Computed values

r²SCAN predicts that As<sub>P</sub> in GaP (P4<sub>2</sub>/mnm, tetragonal) (1/16 substitution) has a substitutional energy of 0.2 eV.